Calculated properties

When 2H-molybdenum diselenide (P6_3/mmc) is calculated with HSE06 with spin–orbit coupling, the intrinsic a-axis thermopower at 600 K is -177 μV K⁻¹ and the Seebeck tensor component Scc at 600 K without doping is -426 μV K⁻¹.
We ran r²SCAN+rVV10 on NpO2F2 (R-3m) and found that its local magnetic moment on Np is 0.79 μ_B and its local magnetic moment on O is -0.06 μ_B.